DFT results

Compound; Case; Functional; Remark; Equilibrium charge state with EF = E_VBM of InAs [e]; Lowest-energy charge state with the Fermi level at the InAs CBM [e]
As monovacancy near the interface of HfO2-capped, In-terminated InAs(001); site 5.0 Å inside InAs from interface 1, where the upper (001) face of InAs, terminated by cations, meets HfO2, with 4 In nearest neighbours; HISS; "one site in one model; shallow levels aren't counted"; 3; 1